## a free-standing (100) film of 6 cation layers cut from polar orthorhombic (Pca21) Hf0.5Zr0.5O2, polar axis c, Hf and Zr in alternate planes, with 1 × (O replaced by 2 F) on each face per 26 Å² cell
r2SCAN+rVV10 results
remark: not checked against measurements
mean bond length of F bound to 2 cations (at the polarization's positive face): 2.12 Å
mean Bader charge of F bound to 2 cations (at the polarization's positive face): -0.76 e
mean bond length of O bound to 2 cations (at the polarization's positive face): 1.95 Å
mean Bader charge of O bound to 2 cations (at the polarization's positive face): -1.17 e
mean bond length of O bound to 3 cations (at the polarization's positive face): 2.13 Å
mean Bader charge of O bound to 3 cations (at the polarization's positive face): -1.34 e

## the 180° domain wall on (10-10) in wurtzite Al0.796B0.204N, the zigzag inversion boundary IDB*, one random arrangement of 216 sites
PBEsol on r2SCAN+rVV10 geometries results
remark: not checked against measurements
wall energy: 239 mJ/m²

## interstitial O in amorphous InGaZnO4 (cooled at 3 K/ps), at a site where it rests at charge 0 as a peroxide ion, with O bonded to Ga at 1.93 Å, Ga at 1.94 Å, and O bonded to In at 2.25 Å, Zn at 2.38 Å, Fermi level at the conduction band minimum, against ½O2
r²SCAN results
remark: a learned potential made the glass; not checked against measurements, and a related check on crystals missed; one site in one model
formation energy (charge 0): 0.72 eV
formation energy (charge -2): -0.50 eV

## fluorine substituting for oxygen in amorphous indium gallium oxide with In:Ga = 1:5, O site originally coordinated by three Ga at 1.84, 1.84 and 1.92 Å, Fermi level at the CBM, relative to ½F2 and ½O2
r²SCAN results
remark: a learned potential made the glass; not checked against measurements; one site in one model
formation energy (charge +1): 0.46 eV
formation energy (charge -1): 1.29 eV

## bare silicon (001) wafer surface, 2×1 reconstructed, reaction Si2H6(g) → Si2H5* + H* (dissociative adsorption) at the two atoms of one dimer (bare Si and bare Si), 2.36 nm² supercell
RPBE//r2SCAN+rVV10 results
remark: not checked against measurements
adsorption energy before reaction (negative if bound): 0.14 eV
reaction energy (from the separated reactants to the product): -1.59 eV

## appearance of I⁺ from gaseous CClI2 under electron impact (co-products: CClI + 2 e⁻)
r2SCAN-D4//ωB97X-D3(BJ) results
remark: not checked against measurements
thermochemical threshold energy at 0 K: 12.28 eV

## methyl-functionalized amorphous SiO2 (model of SiOCH) with 2.8 Si-CH3/nm² and 1.4 OH/nm², H2 adsorbed on a full inhibitor layer of HCOOH (bound by HCOOH + OH* → CHO2* + H2O; 1.4 per nm²), surface cell area 1.45 nm²
optB88-vdW//r2SCAN+rVV10 results
remark: r2SCAN+rVV10 missed its lab check on layers' densities and losses; one patch of a glass that a learned potential made; the slab may have a lower form
molecular adsorption energy (negative if bound): -0.13 eV

## Si(NH2)(OH)2-NH2 + H3O⁺ acid hydrolysis reaction in water (Si–N cleavage, silicon nitride cluster model), 3 additional explicit water molecules, 1 M etchant, associative mechanism
PBE0-D3(BJ)/SMD//B3LYP-D4 results
remark: this method missed its lab check
Gibbs energy of the product complex relative to the separated reactants (25 °C): -93.4 kJ/mol

## hydroxyl-covered monoclinic ZrO2(-111) with a bridging OH density of 4.5 × 10¹⁴ cm⁻², S atom (in C4H9S; bonded to C, and to Zr of the surface; accepting an H bond from O) of reacted BuSH (split into C4H9S (on Zr) and H (on O)), coverage 0.75 × 10¹⁴ cm⁻²
r2SCAN+rVV10 results
remark: other products may be lower
bond length S-C: 1.83 Å
bond length S-Zr (to the surface): 2.67 Å
hydrogen-bond length from H to its acceptor (accepted from O): 1.97 Å
height above the adsorbate-free surface's top heavy atom: 1.4 Å

## first transition state in the aqueous oxidation of the Si-Si bond of SiH(SiH3)(OH)-SiH3 (a cluster model of silicon) by HO2⁻, 3 further explicit waters, etchant at 1 mol/L, multistep oxidation; at this point: Si-O forms
B3LYP-D4/C-PCM results
Si-Si distance (bond to the leaving group): 2.347 Å
magnitude of the imaginary frequency: 89 cm-1
Si-O distance (forming bond): 2.314 Å
angle between the forming bond and the bond to the leaving group: 79 degrees

## w-GaN:B with B at 20.8% of cation sites, zero pressure, one Ga38B10N48 SQS, single-domain state
HSE06 results
remark: not checked against measurements; functionals disagree widely
piezoelectric constant e33: 0.21 C/m²

## polar Pca2₁ phase of Hf0.5Zr0.5O2 with 12.5 cat.% Al and F on 6.25% of anion sites, cell and ions relaxed to zero stress, single Hf14Zr14Al4O60F4 SQS cell
r2SCAN+rVV10 results
remark: not checked against measurements; a more distorted form of the stress-free polar phase is lower; uncertain, as one strain is very soft
Hill bulk modulus: 184 GPa
Hill shear modulus: 88 GPa

## interstitial K in amorphous ZrSiO4, charge state +1, averaged over the lowest-energy site in each cell
r²SCAN results
remark: a learned potential made the glass
Bader charge of K: 0.89 e
net spin moment: 0 μB

## gas-phase dissociation ZrCl(OMe)3 → ZrCl(OMe)2 + OCH3
ωB97M-V//ωB97X-D3(BJ) results
remark: not checked against measurements
bond dissociation energy at 0 K: 4.84 eV

## perovskite-type SrTiO3 in which zinc replaces 1 of the strontium atoms in 8 formula units, stress-free, space group Amm2
r2SCAN+rVV10 results
remark: not checked against measurements
mean bond length of Sr: 2.696 Å
shortest bond of Sr: 2.466 Å
effective coordination number of Sr: 10.6
largest displacement of Sr from its ideal site: 0.19 Å
mean bond length of Zn: 2.096 Å
shortest bond of Zn: 2.083 Å

## isolated system of one neutral phosphorus atom and one neutral tantalum atom, pair energy minus the sum of the isolated-atom energies, lowest state found
scalar-relativistic CCSD(T) results
remark: not checked against measurements; lacks spin-orbit coupling, which matters here; less sure, as one determinant describes the pair poorly
interaction energy (1.1 Å apart): 76.90 eV
interaction energy (1.2 Å apart): 48.95 eV

## Ga2O3 with an amorphous structure, Ga atom (bonded to 5 O; 2.94 Å from the defect) at an O vacancy holding one H (charge -1; as H on metal; the missing O was bonded to 3 Ga; nearest metals Ga at 1.8 Å, Ga at 1.9 Å, Ga at 2.4 Å, Ga at 3.3 Å and Ga at 3.6 Å)
r²SCAN results
remark: not checked against measurements; a learned potential made the glass; metals trap two of the electrons, and in HSE06 such forms are almost never as stable as charge +1; without the cell's charged background, about 0.2 eV higher per unit of positive charge; with the core hole its sign may differ
initial-state Ga 1s binding-energy shift (relative to its element's mean in the defect-free film): -0.12 eV
initial-state Ga 1s binding-energy shift (relative to the same atom without the defect): 0.08 eV

## single Cu adatom on a pseudomorphic Cu overlayer one atomic layer thick on W(110)
transition-state theory on RPBE with r2SCAN+rVV10's prefactor results
remark: not checked against measurements; the added element's arrangement is assumed; the prefactor is assumed, and may be tenfold off
rate per path of exchange with a surface atom (25 °C): 2.3e+07 s⁻¹
rate per path of exchange with a surface atom (100 °C): 2.3e+08 s⁻¹
rate per path of exchange with a surface atom (250 °C): 3.1e+09 s⁻¹
rate per path of exchange with a surface atom (400 °C): 1.3e+10 s⁻¹

## surface-bound SiFI2 on silicon-terminated CoSi2(111)
rev-vdW-DF2 results
remark: this method missed its lab check
formation energy (against HF(g), SiH4(g), HI(g) and H2(g)): -3.81 eV

## (0001) surface of LaF3, ligand transfer F* + In(CH3)3 → CH3* + InF(CH3)2, which hands CH3 to a top La atom (originally bonded to 9 F), 1.33 nm² supercell
RPBE//r2SCAN+rVV10 results
remark: r2SCAN+rVV10 missed its lab check on barriers; no saddle was found
activation barrier (from the adsorbed state): 1.55 eV

## amorphous-phase MgSiO3, reaction Si-O + HF → Si-F + H-O of one molecule with one Si-O bond, at one 1.59 Å bond chosen for a low-energy saddle point, where the Si under attack has 4 O neighbours and the leaving O has 1 Si and 2 Mg, its other bonds lying at 90° and 135° to this one
r2SCAN+rVV10 results
remark: a learned potential made the glass
calculated gap of the cell at Γ (before the molecule comes): 4.13 eV
calculated gap of the cell at Γ (with the molecule beside it, before it reacts): 4.04 eV

## amorphous phase of In-Ga-Zn-O with 4:1:1 cation stoichiometry, In atom (bonded to 5 O; 2.52 Å from the defect) at interstitial H (charge -1; as a hydroxyl; nearest metals Zn at 2.3 Å, Ga at 2.5 Å, In at 2.5 Å, Zn at 2.7 Å and Ga at 2.8 Å)
LAK on r2SCAN geometries results
remark: such values missed their lab check, which had only other elements; a learned potential made the glass; it may ionize in a larger cell; metals trap two of the electrons, and in HSE06 such forms are almost never as stable as charge +1
quadrupole coupling C_Q of ¹¹⁵In: -186 MHz

## electron-induced dipolar dissociation of gaseous SiH2Br2 into Br⁻ and SiH2Br⁺
B2GP-PLYP-D3(BJ)//ωB97X-D3(BJ) results
remark: not checked against measurements
thermochemical threshold energy at 0 K: 8.37 eV

## amorphous phase of In-Ga-Zn-O with 4:2:3 cation stoichiometry, O atom (bonded to 2 In and 1 Zn; to 3 In and 1 Zn without the defect; 2.52 Å from the defect) at an O vacancy holding two H (charge +2; as one H on metal and a hydroxyl; the missing O was bonded to 1 In, 1 Ga and 2 Zn; nearest metals Ga at 1.8 Å, Zn at 2.1 Å, In at 2.5 Å, Zn at 2.9 Å and Zn at 3.5 Å)
r²SCAN results
remark: not checked against measurements; a learned potential made the glass; without the cell's charged background, about 0.2 eV higher per unit of positive charge; with the core hole its sign may differ
initial-state O 1s binding-energy shift (relative to its element's mean in the defect-free film): 0.60 eV
initial-state O 1s binding-energy shift (relative to the same atom without the defect): 0.09 eV

## wurtzite-phase Al0.67Sc0.33N (0001) layer between two grounded Ru-terminated RuAl (001) contacts, 8 cation planes thick, ordered alloy with zigzag chains of the rarer cation, CsCl-type RuAl strained to fit the film, abrupt single-domain model, at the interface that the polarization points away from
r2SCAN+rVV10 results
remark: not checked against measurements; the electrode is strained by up to 5.5%
areal density of contacts from the film's N to the electrode's Ru: 14.5 per nm²
shortest length of contacts from the film's N to the electrode's Ru: 2.01 Å
mean length of contacts from the film's N to the electrode's Ru: 2.16 Å
areal density of contacts from the film's Al to the electrode's Ru: 15.7 per nm²
shortest length of contacts from the film's Al to the electrode's Ru: 2.59 Å
mean length of contacts from the film's Al to the electrode's Ru: 2.97 Å

## gaseous Ir(MeCp)⁻, quartet, anion of: (methylcyclopentadienyl)iridium
ωB97M-V//ωB97X-D3(BJ) results
electronic energy of the doublet relative to the quartet: 0.60 eV

## (001)-oriented polar orthorhombic Hf0.5Zr0.5O2 (space group Pca2_1) between short-circuited titanium-terminated TiN(111) electrodes, 8 cation planes thick, ordered alloy, rock-salt TiN strained to fit the film, abrupt single-domain model, polarization counted from cubic fluorite, with 1/2 O added for each outermost cation at its top interface, polarized away from the top interface, at the interface that the polarization points away from
r2SCAN+rVV10 results
remark: not checked against measurements; the film became distorted at an interface
areal density of contacts from the film's Zr to the electrode's Ti: 12.6 per nm²
shortest length of contacts from the film's Zr to the electrode's Ti: 3.03 Å
mean length of contacts from the film's Zr to the electrode's Ti: 3.46 Å

## CoCp2 adsorbed on Co/Si-terminated CoSi(100) precovered with 20.5 Co per nm², supercell area of 1.56 nm²
rev-vdW-DF2 results
remark: it may split as it lands
net Bader charge on the adsorbate: 0.12 e
work function change on adsorption: -1.32 eV
highest harmonic wavenumber of the adsorbate: 3156 cm-1

## pristine MgO (100) facet, Cl atom (bonded to Mg of the surface) of reacted SiMe3Cl (split into C3H9Si (on O) and Cl (on Mg)), coverage 0.71 × 10¹⁴ cm⁻²
PBEsol ΔSCF on r2SCAN+rVV10 geometries results
remark: not checked against measurements; other products may be lower
core-level Cl 2p3/2 binding-energy shift (relative to Cl bonded to Si in gaseous SiMe3Cl): -4.06 eV

## P42/nmc tetragonal ZrO2 containing 6.25% germanium on the metal sites, in-plane lattice fixed to the polar phase's (111) plane at +2% biaxial strain, most stable orientation of this phase, one Zr30Ge2O64 special quasirandom structure
r2SCAN+rVV10 results
remark: not checked against measurements; the tetragonal cell is distorted, and is tetragonal only on average
calculated band gap (counting any defect levels): 4.65 eV

## a-HfO2 (6.7 OH/nm²), 1,2-ethanedithiol adsorbed, surface cell area 1.19 nm²
r2SCAN+rVV10 results
remark: one patch of a glass that a learned potential made
change in the cell's dipole moment on adsorption (positive if its positive end points outward): -0.06 e Å
zero-point correction to the adsorption energy: 0.05 eV
harmonic entropy of adsorption (250 °C, 1 bar): -175 J/(mol K)

## bulk YF3 (space group Pnma), etch reaction YF3(s) + Hhfac(g) → YF2(hfac)(g) + HF(g)
HSE06-D3(BJ)//r2SCAN+rVV10 results
remark: only r2SCAN+rVV10 has a lab check's verdict
overall reaction energy per atom removed: 3.67 eV